Calculations on Au_Ag in Ti3Ag [P4/nmm] (1 of 8 replaced) with DFT-r2SCAN yield a density of states within about 0.4 eV of the Fermi level of 1.095 states/eV per atom. With EAM (force field), we obtain for a L12 AuCu3(311) slab (6.7 Å thin film) a surface energy of 1.55 J/m2. With DFT-r2SCAN, we obtain for Pb_In (6-fold site) in Pt2In3 [P-3m1] (1 of 18 replaced) a substitution energy of 1.25 eV. With DFT-PBEsol, we obtain for Ni_Al in AuAl [I4/mcm] (1 of 16 replaced) a density of states within about 0.4 eV of the Fermi level of 0.326 states/eV per atom. Calculations on neutral V_Pd (site 2 of 3) in Sr2CaPd4Sb3 [P-4m2] (30-atom simulation cell, with respect to the elemental phases) with DFT-r2SCAN yield a defect formation energy of 0.92 eV. Calculations on the (001) surface of Pb4CdS5 [I4/m] (11.7 Å film) with PET-OMat-S (machine-learned potential) yield a surface energy of 0.11 J/m2. Calculations on a Ba2CuZn(010) slab [Amm2] (14.0 Å thin film) with DFT (LDA) yield a density of states within about 0.2 eV of the Fermi level of 0.664 states/eV per atom. With r2SCAN+SOC, we obtain for Zn_Si in YRuPdSi2 [I-4m2] (1 of 10 replaced) a density of states within about 0.4 eV of the Fermi level of 0.411 states/eV per atom. Calculations on Cs2SnCl4Br2 [I4/mmm] with DFT-PBEsol yield an energy of formation of -1.54 eV/atom. Calculations on Bi substituting for Zn in BeZnSi2P4 [I-4] (1 in 5) with DFT-r2SCAN yield a substitution energy of 4.04 eV. With DFT-HSE06, we obtain for neutral V_Hg in HgMoO4 [C2/c] (24 atoms/cell) (remark: doubtful: the moment doesn't fit the electron count, so bands are partly filled on this k-mesh) a calculated widest gap near the Fermi level of 2.194 eV, a calculated gap between filled and empty levels of 0.000 eV, a net spin moment of the cell of 1.25 μB and a largest spin moment on one atom of 0.481 μB. With DFT-r2SCAN, we obtain for the (001) surface of SnGe2 [Imma] (12.0 Å film, hydrogen-capped) an ionization energy of 4.35 eV. With DFT-PBEsol, we obtain for neutral O_i in ZrTa2AlC2 [P63/mmc] (48 atoms/cell) (remark: doubtful: the average over energy may be far from the value at the Fermi level itself, and can even change the other way) a density of states within about 0.4 eV of the Fermi level of 0.281 states/eV per atom. Calculations on cubic GdCu5 with DFT-r2SCAN yield a density of states within about 0.4 eV of the Fermi level of 0.453 states/eV per atom, a spin polarisation near the Fermi level of -7.48 % and a largest spin moment on one atom of 6.851 μB. With MS-PBEl, we obtain for the (010) surface of AgHg2InS4 [Cm] (4.1 Å film) (remark: doubtful: it includes the strain energy of another functional's geometry) a surface energy of 0.10 J/m2. With MS0, we obtain for the (11-20) surface of SrAuAg2 [R3m] (7.0 Å film) (remark: doubtful: it includes the strain energy of another functional's geometry) a surface energy of 0.77 J/m2.